Q: What does DFT-r2SCAN give for ZnSnO3 (space group R-3c)?
A: The energy separation between the two highest valence bands is 0.00 eV.

Q: What does DFT-r2SCAN give for K2Ca6Si4O15 (space group P2/c)?
A: The energy separation between the two highest valence bands is 0.00 eV.

Task: estimate the DFT-r2SCAN result for Na2Pd(SeO3)2 (space group C2/m).
Answer: energy separation between the two highest valence bands 0.12 eV

Q: What does r2SCAN+rVV10 give for Cs4TlI5 (space group I4)?
A: The energy separation between the two highest valence bands is 0.39 eV.

Q: What does DFT-r2SCAN give for Ca6AlN5 (space group P63/mcm)?
A: The energy separation between the two highest valence bands is 0.00 eV.

Q: What does DFT-r2SCAN give for SrCaPb (space group Pnma)?
A: The energy separation between the two highest valence bands is 0.17 eV.

Task: estimate the DFT-r2SCAN result for PbZr3O4F6 (space group Fm-3m).
Answer: energy separation between the two highest valence bands 1.72 eV

Q: What does DFT-r2SCAN give for Sr4CaF10 (space group I4/m)?
A: The energy separation between the two highest valence bands is 0.00 eV.